{"compound": "TiGeO4", "space_group": "F-43m", "method": "DFT-r2SCAN", "remark": "doubtful: the cell and its end members may not have kept one structure", "ΔH_mix relative to TiO2 (Fd-3m) and GeO2 (Fd-3m) [meV atom⁻¹]": -48.32}